Simulation summary

VTa2NbC4 (space group No. 160); PBEsol; lowest zone-center optical phonon frequency (negative if imaginary): 93.51 cm⁻¹
LaCrS3 (space group No. 62), (0 1 0) slab, t_film = 7.5 Å; r2SCAN; valence band maximum below the vacuum level: 5.36 eV
Sc3GeN2 (space group No. 194), neutral point defect N_i, simulation box of 36 atoms; rVV10; near-Fermi-level density of states (DOS, window half-width ≈ 0.4 eV): 0.220 states/eV per atom
ordered Hf0.5Ti0.5Ag (space group No. 99); r2SCAN; near-Fermi-level density of states (DOS, window half-width ≈ 0.2 eV): 0.556 states/eV per atom; ⟨v_F⟩: 4.073 10⁵ m/s